Simulation summary

Q: What does PBEsol on r2SCAN+rVV10 geometries give for a free-standing (100) film of 6 cation layers cut from polar orthorhombic (Pca21) Hf0.5Zr0.5O2 (polar axis c, Hf and Zr in alternate planes, 1×2 cell, bare, doped with 2 Lu for Hf and 1 O vacancy per 51 Å² cell, dopants in the middle layers) (remark: not checked against measurements; includes a rearrangement of a face)?
A: The solution energy of Lu taking up bixbyite Lu2O3 and giving off monoclinic HfO2 is 0.448 eV per Lu.